Simulation summary

We ran rev-vdW-DF2//r²SCAN+rVV10 on the reaction Zn(HCOO)* + HCOOH(g) → Zn(HCOO)2* + H* (on O) at a top Zn atom (originally bonded to 3 O) on clean wurtzite ZnO(10-10) surface (cell area 1.34 nm²) (remark: not checked against measurements; a state may be metastable) and found that its ΔE_uptake of the ligand is -1.44 eV.
We ran RPBE//r²SCAN+rVV10 on the reaction Al(C2H5)2* + F* + Zn(C2H5)2(g) → Al(C2H5)3* + ZnF(C2H5)(g) at a top Al atom (originally bonded to 3 F and 3 O) on (0001) surface of fluorinated α-Al2O3, 10.2 F atoms/nm² (restructured surface, 1.37 nm² supercell) (remark: not checked against measurements; a state may be metastable; the starting site has a lower form; the surface has many rebuilt forms, and lower ones may exist) and found that its ΔE_uptake of the ligand is 1.45 eV.
We ran ωB97M-V//r²SCAN+rVV10 on the reaction Zr(C2H5)2* + F* + C2H6(g) → Zr(C2H5)3* + HF(g) at a top Zr atom (originally bonded to already come out onto the surface, 6.4 Å from its site, and has 6 F) on fluorinated monoclinic ZrO2(-111), with 18.0 F per nm² (in a rebuilt form of the surface, 1.33 nm² cell) (remark: not checked against measurements; includes a rearrangement of the surface; the surface has many rebuilt forms, and lower ones may exist; the surface is metastable, as it has a lower form) and found that its ΔE_uptake of the ligand is 2.91 eV.
When the reaction Hf* + F* + SiI4(g) → HfI* + SiFI3(g) at a top Hf atom (originally bonded to 5 F and 1 O) on amorphous-phase HfO2, θ(F) = 6.7 nm⁻² (cell area 1.19 nm²) is calculated with rev-vdW-DF2//r²SCAN+rVV10 (remark: not checked against measurements; one patch of a glass that a learned potential made; the surface is metastable, as it has a lower form), the ΔE_uptake of the ligand is -0.17 eV.
We ran rev-vdW-DF2//r²SCAN+rVV10 on the reaction Ga(CH3)2* + F* + Al(CH3)3(g) → Ga(CH3)3* + AlF(CH3)2(g) at a top Ga atom (originally bonded to 6 F) on GaF3(01-12) surface at a six-coordinate site (cell area 2.01 nm²) (remark: not checked against measurements; a state may be metastable) and found that its ΔE_uptake of the ligand is -0.50 eV.
We ran HSE06-D3(BJ)//r²SCAN+rVV10 on the reaction HfH* + F* + H2(g) → HfH2* + HF(g) at a top Hf atom (originally bonded to 6 F) on amorphous form of HfF4 (cell area 1.39 nm²) (remark: not checked against measurements; one site of one small amorphous model) and found that its ΔE_uptake of the ligand is 1.56 eV.
We ran RPBE//r²SCAN+rVV10 on the reaction Al(CH3)2* + F* + Al(CH3)3(g) → Al(CH3)3* + AlF(CH3)2(g) at a top Al atom (originally bonded to 5 F) on amorphous AlF3 (1.39 nm² cell) (remark: not checked against measurements; a state may be metastable; one site of one small amorphous model) and found that its ΔE_uptake of the ligand is 0.92 eV.
We ran rev-vdW-DF2//r²SCAN+rVV10 on the reaction Zr* + F* + HI(g) → ZrI* + HF(g) at a top Zr atom (originally bonded to 6 F) on β-ZrF4(-111) surface (cell area 1.80 nm²) (remark: not checked against measurements) and found that its ΔE_uptake of the ligand is 0.44 eV.
We ran ωB97M-V//r²SCAN+rVV10 on the reaction Zr(acac)* + F* + Sn(acac)2(g) → Zr(acac)2* + SnF(acac)(g) at a top Zr atom (originally bonded to 6 F) on β-ZrF4(100) surface (cell area 1.54 nm²) (remark: not checked against measurements; crowded by its periodic images) and found that its ΔE_uptake of the ligand is -0.66 eV.
We ran ωB97M-V//r²SCAN+rVV10 on the reaction Ca* + HCOOH(g) → Ca(HCOO)* + H* (on O) at a top Ca atom (originally bonded to 5 O) on bare CaO(100) (1.37 nm² cell) (remark: not checked against measurements) and found that its ΔE_uptake of the ligand is -2.30 eV.
When the reaction Ti(CH3)3* + F* + Al(CH3)3(g) → Ti(CH3)4* + AlF(CH3)2(g) at a top Ti atom (originally bonded to 4 O and 2 F) on fluorinated anatase TiO2(101), with 10.3 F per nm² (1.16 nm² cell) is calculated with r²SCAN+rVV10 (remark: not checked against measurements; a state may be metastable), the ΔE_uptake of the ligand is 0.41 eV.
When the reaction Ga(CH3COO)2* + CH3COOH(g) → Ga(CH3COO)3* + H* (on O) at a top Ga atom (originally bonded to 3 O) on clean β-Ga2O3(010) (cell area 1.37 nm²) is calculated with rev-vdW-DF2//r²SCAN+rVV10 (remark: not checked against measurements; a state may be metastable; the surface is metastable, as it has a lower form), the ΔE_uptake of the ligand is -1.77 eV.